Relaxed structures from a DFT study of these cases:
- interstitial O in Pt2Al3 (P-3m1)
- interstitial O next to a vacancy of Al in Pt2Al3 (P-3m1)
- off-center O on Pt's site in Pt2Al3 (P-3m1)
- O at a vacancy of Pt near Pt on Al's site in Pt2Al3 (P-3m1)

They can include metastable forms and reference structures, such as a clean host or a free molecule. Learned potentials proposed many of the starting structures, and made any amorphous part.

A periodic cell (Al107OPt72), relaxed in r2SCAN:
180
Lattice="12.6334 7.2939 -5.194 0 -14.5878 -5.194 -12.6334 7.2939 -5.194" pbc="T T T"
Pt 2.094 -1.2 -14.712
Al -4.225 -2.457 -13.754
Al -0.014 -2.402 -13.745
Al 4.202 -2.426 -13.749
Al 1.984 1.273 -13.69
Al -0.011 4.729 -13.69
Al -2.077 1.232 -13.64
Al -2.251 -1.169 -12.235
Al 2.115 -1.203 -12.217
O -3.124 0.627 -12.167
Pt -0.323 2.245 -12.189
Pt -2.105 -6.076 -11.253
Pt 2.097 -6.057 -11.25
Pt 6.312 -6.079 -11.25
Pt -0.032 -2.355 -11.265
Pt 4.213 -2.435 -11.253
Pt -4.161 4.797 -11.265
Pt -4.228 -2.438 -11.237
Pt -6.33 1.205 -11.237
Pt 2.184 1.189 -11.208
Pt 6.32 1.214 -11.25
Pt 0.016 4.944 -11.208
Pt 2.106 8.513 -11.25
Al -4.037 0.1 -10.554
Al -0.124 0.16 -10.586
Al -2.029 3.46 -10.586
Al 2.09 3.638 -10.471
Al -8.43 -7.288 -10.367
Al -4.212 -7.292 -10.386
Al 4.205 -7.286 -10.391
Al 8.421 -7.295 -10.377
Al 6.316 -3.65 -10.378
Al -6.33 -3.649 -10.375
Al -2.109 -3.642 -10.387
Al 2.075 -3.611 -10.399
Al -8.43 -0.011 -10.375
Al 4.217 -0.002 -10.382
Al 8.428 -0.008 -10.378
Al -6.314 3.641 -10.387
Al -4.196 7.25 -10.399
Al 0.001 7.3 -10.382
Al -2.109 10.942 -10.378
Al 2.101 10.95 -10.378
Pt -2.107 -8.503 -9.524
Pt 2.106 -8.5 -9.524
Pt 6.318 -8.509 -9.521
Pt -8.435 -4.859 -9.52
Pt -4.217 -4.863 -9.521
Pt -0.008 -4.85 -9.525
Pt 4.197 -4.851 -9.525
Pt 8.43 -4.856 -9.525
Pt -10.531 -1.228 -9.52
Pt -6.298 -1.205 -9.533
Pt -2.091 -1.211 -9.547
Pt 2.077 -1.197 -9.521
Pt 6.317 -1.223 -9.52
Pt 10.535 -1.233 -9.518
Pt -4.2 2.441 -9.547
Pt 0.023 2.445 -9.481
Pt 4.227 2.445 -9.503
Pt -2.104 6.044 -9.521
Pt -6.31 6.065 -9.525
Pt 2.125 6.085 -9.503
Pt -4.208 9.707 -9.525
Pt -0.006 9.729 -9.52
Pt -2.096 13.376 -9.525
Al -4.209 -9.723 -8.555
Al 0 -9.717 -8.552
Al 4.209 -9.727 -8.557
Al -6.323 -6.075 -8.553
Al -2.113 -6.074 -8.554
Al 2.102 -6.069 -8.556
Al 6.287 -6.078 -8.56
Al 8.44 -2.458 -8.551
Al -8.407 -2.423 -8.557
Al -4.199 -2.406 -8.563
Al 0.005 -2.409 -8.561
Al 4.186 -2.417 -8.559
Al -10.528 1.209 -8.553
Al -6.289 1.214 -8.563
Al -2.105 1.216 -8.623
Al 6.316 1.206 -8.551
Al 10.528 1.205 -8.555
Al -8.422 4.854 -8.554
Al -4.189 4.856 -8.561
Al 4.209 4.861 -8.551
Al 8.42 4.859 -8.557
Al -6.31 8.502 -8.556
Al -2.106 8.481 -8.559
Al 2.097 8.513 -8.551
Al 6.313 8.509 -8.557
Al 2.093 1.225 -8.539
Al 0.002 4.847 -8.539
Al -6.319 -8.508 -7.027
Al -2.105 -8.504 -7.025
Al 2.099 -8.502 -7.027
Al 6.312 -8.512 -7.021
Al 8.389 -5.012 -7.041
Al -8.43 -4.874 -7.027
Al -4.211 -4.859 -7.028
Al -0.003 -4.856 -7.027
Al 4.212 -4.863 -7.024
Al -10.542 -1.217 -7.027
Al -6.31 -1.212 -7.036
Al -2.101 -1.195 -7.04
Al 2.1 -1.211 -7.027
Al 6.349 -1.247 -7.024
Al 10.544 -1.214 -7.023
Al -8.419 2.43 -7.028
Al -4.191 2.424 -7.04
Al -0.006 2.428 -7.02
Al 4.217 2.427 -7.018
Al 8.423 2.425 -7.028
Al -6.313 6.072 -7.027
Al -2.104 6.071 -7.027
Al 2.105 6.086 -7.018
Al 6.317 6.078 -7.028
Al -4.211 9.726 -7.024
Al 4.206 9.729 -7.028
Al -0.011 9.768 -7.024
Pt -4.218 -9.724 -6.062
Pt -0.004 -9.705 -6.066
Pt 4.205 -9.729 -6.067
Pt -2.103 -6.081 -6.054
Pt 2.1 -6.078 -6.059
Pt -8.419 -2.43 -6.056
Pt -4.208 -2.431 -6.061
Pt 0 -2.431 -6.056
Pt 4.213 -2.432 -6.059
Pt -6.315 1.218 -6.061
Pt -2.107 1.215 -6.07
Pt 6.331 1.198 -6.056
Pt 10.526 1.219 -6.059
Pt -8.424 4.866 -6.054
Pt -4.211 4.862 -6.056
Pt 4.215 4.865 -6.051
Pt 8.419 4.859 -6.056
Pt -10.512 8.496 -6.066
Pt -6.319 8.505 -6.059
Pt 10.501 8.494 -6.065
Pt 2.113 1.213 -6.039
Pt 0.001 4.87 -6.039
Al -2.116 -10.943 -5.218
Al 2.107 -10.94 -5.2
Al 0.001 -7.303 -5.173
Al -6.316 -3.647 -5.197
Al -2.106 -3.649 -5.193
Al 2.107 -3.648 -5.192
Al -8.422 0 -5.197
Al -4.209 0.001 -5.199
Al 0 0 -5.194
Al 4.22 -0.006 -5.204
Al -6.318 3.647 -5.193
Al -2.106 3.647 -5.194
Al 2.109 3.649 -5.192
Al 6.32 3.638 -5.197
Al -0.001 7.305 -5.204
Pt 0.011 -12.15 -4.466
Pt -4.211 -4.866 -4.331
Pt 0 -4.864 -4.329
Pt 4.208 -4.867 -4.327
Pt -6.314 -1.214 -4.332
Pt -2.106 -1.22 -4.334
Pt 2.11 -1.22 -4.33
Pt -8.425 2.433 -4.331
Pt -4.215 2.433 -4.334
Pt -0.001 2.431 -4.33
Pt 4.219 2.427 -4.33
Pt -6.318 6.079 -4.329
Al 0.002 -2.431 -3.361
Al -2.114 1.211 -3.366
Al 2.112 1.211 -3.358
Al 0 -4.865 -1.833
Al -2.114 -1.218 -1.836
Al 2.111 -1.218 -1.831
Al -4.217 2.425 -1.836
Al -0.009 2.426 -1.847
Al 4.214 2.422 -1.832
Pt -0.002 -2.437 -0.868
Al -0.007 -0.008 -0.024
